DFT results

compound & space group & system & method & remark & result \\
\hline
the gas-phase reaction CH3CH2NHCH3 → CH3NH2 + C2H4 & - & - & transition-state theory on ωB97M(2)//PBE0-D3(BJ) with Lindemann falloff & the same calculation in ωB97M-V missed its lab check on main-group rates & log10(k/s⁻¹) at 300 °C and 100 Pa N$_{2}$ -12.3 \\
gaseous Sn(OtBu)2⁺ & - & doublet, cation of: bis(tert-butoxo)tin & ωB97X-D3(BJ) & - & shortest central atom–ligand distance d(Sn–O) 1.927 angstrom; longest center-to-ligand Sn–O distance 2.234 angstrom; θ(O–Sn–O) 85 deg \\
removal of AsH$_{3}$ from gaseous BH(AsH$_{3}$) to leave BH & - & - & ωB97M-V//ωB97X-D3(BJ) & not checked against measurements; a ground state's spin is unsure; a species has a lower, rearranged form; the neutral has a lower form & energy required to break the bond at T = 0 K 0.16 eV \\
GaMe3 adsorbed on α-quartz SiO2(0001) with 9.7 geminal silanols per nm² & - & undissociated, 0.70 molecules/nm² & ωB97M-V//r2SCAN+rVV10 & the same calculation in r2SCAN+rVV10 missed its lab check & adsorption energy (negative if bound) -0.68 eV \\
the reaction 4 CuAl2(s) + [CuI]3(g) → AlI3(s) + 7 CuAl(s) & - & - & optB88-vdW//rev-vdW-DF2 & this method missed its lab check, putting depositions too far uphill & ZPE-uncorrected reaction energy (electronic energies only) -4.88 eV; reaction Gibbs energy at 200 °C with all gaseous species at partial pressures of 1 bar -3.74 eV; reaction Gibbs energy at 300 °C with all gaseous species at partial pressures of 1 bar -3.52 eV; reaction Gibbs energy at 400 °C with all gaseous species at partial pressures of 1 bar -3.29 eV \\
In adatom on free-standing phosphorene & - & - & dielectric-dependent range-separated hybrid r2SCAN & - & thermodynamically stable charge state with the Fermi level at mid-gap 1 e; maximum stable defect charge q$_{max}$ 1 e; minimum stable charge state 0.00 e \\
solid Li2(diglyme)(hfac)2(H2O) & - & molecular crystal, space group P-1, 2 formula units per primitive cell, an ordered model of a disordered crystal & rev-vdW-DF2 & - & mass per unit volume 1.620 g/cm³ \\
CH$_{2}$C(O)CHCO on Rh(111) & - & - & rev-vdW-DF2 & - & sum of net atomic Bader charges over the adsorbate -0.81 e; adsorbate-induced work function change, one adsorbate per 1.01 nm² -0.18 eV; upper end of the adsorbate's harmonic vibrational spectrum 3102 cm^-1 \\
Si$_{0.75}$Ge$_{0.25}$(001) channel strained to Si with HfO$_{2}$/SiO$_{2}$ as gate dielectric & - & O atom (bonded to 2 Si at 1.61 to 1.62 Å with an angle of 137°; 4.0 Å from the defect's centre; 2.1 Å into the amorphous SiO2 from the SiO2/HfO2 interface nearest the channel's upper face) at interstitial H (charge -1; 2.2 Å into the amorphous SiO2 from the Si0.75Ge0.25/SiO2 interface at the channel's upper face) in a stack & PBEsol ΔSCF on HSE06 geometries & atoms' shifts narrowly missed their lab check; one small model of the interface; the alloy is an ordered stand-in; includes a wider rearrangement of the stack; atoms move off their sites & O 1s binding energy shift with respect to the same atom without the defect -0.09 eV; O 1s binding-energy shift excluding final-state screening, vs. the same atom with no defect -0.09 eV; final-state (screening) contribution to the O 1s binding energy shift relative to the same atom in the defect-free structure 0.00 eV \\
pristine molybdenum (110) substrate & - & C atom (bonded to 3 H and C) of intact adsorbed butanal, coverage = 0.89/nm2 & r2SCAN+rVV10 & - & r(C-H) 1.09 angstrom; C–C bond length 1.52 angstrom; height above the topmost non-hydrogen atom of the adsorbate-free surface 4.2 angstrom \\
InGaZnO4 & P2/m & P on O's site, with its cations ordered, on the O site with 2 Ga + 2 Zn neighbours at a mean 2.03 Å, net spin 0 μB at charge +1 and 1 μB at charge 0, in a metastable form at charge +1 & HISS & one charge is never the lowest (negative U); one vibration describes it poorly; from an extrapolated curve; such barriers missed their lab check, and real ones can be far lower & classical barrier for electron capture at charge state +1 (configuration-coordinate diagram) 0.41 eV; Marcus barrier for conduction-band electron capture by the +1 charge state 0.11 eV \\
aluminum impurity at the CSL Σ9 (221)[1-10] symmetric tilt boundary in fcc iridium & - & 1 solute atom per 0.89 nm² & DFT-r2SCAN & not checked against measurements & surface segregation energy from a substitutional site in bulk Ir, solute at its most stable site on either fracture surface (negative if bound) -0.79 eV \\
BCl$_{3}$ on fluorinated wurtzite ZnO(10-10) with 11.9 F/nm² & - & undissociated, 0.75 molecules/nm² & rev-vdW-DF2//r2SCAN+rVV10 & not checked against measurements; the surface is metastable, as it has a lower form; at best metastable, as a reacted form is lower in r2SCAN+rVV10; a bond of the surface opens & adsorption energy (negative if bound) -0.81 eV \\
single gas-phase pair of neutral As and Cd atoms & - & lowest-energy state found, classical scattering from the repulsive branch, as a function of c.m. collision energy & scalar-relativistic MP2 & not checked against measurements & elastic momentum-transfer cross section Q$_{m}$ at 100 eV 4.51 Å²; elastic momentum-transfer cross section Q$_{m}$ at 300 eV 2.93 Å² \\
Si-terminated hexagonal MoSi$_{2}$(10-11) with adsorbed MoF$_{6}$ & - & - & rev-vdW-DF2 & the surface itself rearranges & ΔZPVE on adsorption -0.04 eV; sum of net atomic Bader charges over the adsorbate -1.76 e; adsorbate-induced work function change, one adsorbate per 1.07 nm² 0.56 eV; upper end of the adsorbate's harmonic vibrational spectrum 682 cm^-1 \\
4H-SiC & P63mc & N on C's site next to P on Si's site, in its lowest form at each charge & DFT-r2SCAN & not checked against measurements & algebraically smallest eigenvalue of P$_{ij}$, the elastic dipole tensor, in the 0 charge state (positive if the crystal expands) -4.5 eV; median of the three elastic dipole tensor eigenvalues for the defect with charge 0 (positive when the crystal tends to expand) -3.8 eV; largest principal value of the elastic dipole tensor in charge state 0 (positive for lattice expansion) 10.1 eV \\
an As dangling bond (backed by one As, one Ga and one In) near the interface of Al2O3 on As-terminated In0.5Ga0.5As(001) & - & 1.3 Å into the In0.5Ga0.5As from interface 1, the upper As-terminated (001) face of In0.5Ga0.5As against Al2O3, total charge 0, reaction: As-H → bare As + H in a nearby bond & r2SCAN + transition-state theory with a kT/h prefactor & one path at one site in one model; the bonds that change differ from those named; a higher saddle may be missing; not checked against measurements & common logarithm of the forward rate coefficient in s⁻¹, with zero-point correction, at 125 °C -0.5; common logarithm of the forward rate coefficient in s⁻¹, with zero-point correction, at 400 °C 5.2; log10(k$_{rev}$/s⁻¹) with zero-point energy correction at 125 °C 4.9; log10(k$_{rev}$/s⁻¹) with zero-point energy correction at 400 °C 8.4 \\
tetragonal (P42/nmc) Hf0.5Zr0.5O2 with Y on 6.25% of the cation sites, Sc on 6.25% of the cation sites and compensating vacancies on 3.12% of the O sites & - & stress-free, one quasi-random Hf14Zr14Y2Sc2O62 cell & DFT-HSE06 & the same calculation in r2SCAN+rVV10 missed its lab check; the tetragonal cell is distorted, and is tetragonal only on average & ε$_{r}$^S (static, mean) 33.5; minimum principal static dielectric constant (clamped, constant strain) 21.5; intermediate principal static dielectric constant at constant strain 34.7; maximum principal value of the clamped static dielectric tensor (constant strain) 44.3 \\
rutile TiO$_{2}$ codoped with 1 Mg_Ti and 2 Ta_Ti per 16 f.u. & - & minimum-energy configuration among those examined, no residual stress, sp. gr. Cm, rutile parent-cell axes (a ≤ b) & DFT-PBEsol & not checked against measurements; the rutile cell can't hold a distortion that may lower it; functionals disagree on how polar it is; the cell is polar, so this may be a frozen ferroelectric's response; undoped rutile TiO2 comes out much too soft; includes local shifts around the defects & ionic polarization P$_{ion}$ (nominal charges) 7.0 μC cm⁻² \\
ZrO$_{2}$ in the antipolar Pbca structure with a cation-site Te doping level of 3.12% & - & unstressed, disorder represented by a single Zr$_{31}$TeO$_{64}$ quasirandom cell & HSE06 on r2SCAN+rVV10 geometries & not checked against measurements & top of the occupied states relative to that of the polar Pca2_1 phase, anion-aligned 0.03 eV; anion-aligned conduction band edge, with the polar Pca21 phase's conduction band edge as zero -0.18 eV \\
non-crystalline HfO$_{2}$ with 6.7 surface OH groups per square nanometer & - & reaction C3H9OSi* + H* → C3H10OSi at a full inhibitor layer of (diethylamino)trimethylsilane (bound by SiMe3(NEt2) + H* → SiC3H9* + C4H11N; 2.5 per nm²), simulation cell cross-section 1.19 nm² & transition-state theory on ωB97M-V//r2SCAN+rVV10 & r2SCAN+rVV10 missed its lab check on layers' densities and losses; one patch of a glass that a learned potential made & k$_{B}$ T² d ln k$_{fwd}$/dT at 250 °C 1.22 eV; log10 of the forward rate constant in s⁻¹ at 250 °C 1.9; lg(k$_{rev}$/s⁻¹), T = 250 °C 11.3; E$_{A}$ (Arrhenius) for volatile product desorption at 250 °C 0.85 eV; base-10 logarithm of the product desorption rate constant in s⁻¹ at 250 °C 9.8 \\
W_Ga + H near the interface of amorphous SiO$_{2}$ on amorphous InGaZnO$_{4}$ & - & 2.7 Å from interface 1 on the amorphous InGaZnO$_{4}$ side & DFT-HSE06 & one site in one model; includes a wider rearrangement of the stack; an unsure charge correction; the passivant doesn't stay bonded at the defect; its depth differs with its charge; not checked against measurements & binding energy of H relative to a free H atom (positive if bound), Fermi level at the VBM of amorphous InGaZnO$_{4}$ 5.39 eV; hydrogen binding energy (positive when bound, relative to the free atom) for a midgap Fermi level in amorphous InGaZnO$_{4}$ 4.08 eV; binding energy of H relative to a free H atom (positive if bound), Fermi level at the CBM of amorphous InGaZnO$_{4}$ 2.77 eV \\
O-precovered Ru(0001) (0.25 ML, hcp sites, 2×2) & - & Cl atom (bonded to 3 Ru of the surface; one of 2 alike) of reacted Si2Cl6 (split into Cl4Si2 (on O and Ru) and 2 × Cl (on Ru)), coverage = 0.99/nm2 & r2SCAN ΔSCF on r2SCAN+rVV10 geometries & not checked against measurements; other products may be lower & Cl 2p3/2 binding energy shift relative to Cl bonded to Si in gas-phase Si$_{2}$Cl$_{6}$ (work function of the adsorbate-free surface added) -2.72 eV; Cl 2p3/2 binding-energy shift excluding final-state relaxation, relative to Cl bound to Si in gaseous Si$_{2}$Cl$_{6}$ and aligned to the vacuum level by adding the adsorbate-free work function 0.45 eV; Cl 2p3/2 core-level shift minus its initial-state part, both relative to Cl bonded to Si in gas-phase Si$_{2}$Cl$_{6}$ and with the adsorbate-free surface work function added -3.17 eV \\
Cu & Fm-3m & foreign Al atom on the (111) crystal face, 12.4 Å terraces separated by type-A steps on unreconstructed (557), one Al for every 7.6 Å of step, taking Al embedded at a topmost-layer Cu site in the terrace center as the reference & r2SCAN+rVV10 on rescaled PBEsol geometries & not checked against measurements & site energy E$_{site}$ of an impurity substituting for a host Cu atom in the step-edge row 0.09 eV; site energy E$_{site}$ of an impurity substituting for an outermost-layer Cu atom at the bottom of the step 0.10 eV; site energy as a step-attached adatom (extra Cu atom referenced to the bulk) 0.45 eV; terrace adatom site energy E$_{site}$ (bulk reference for the extra host Cu atom) 1.32 eV \\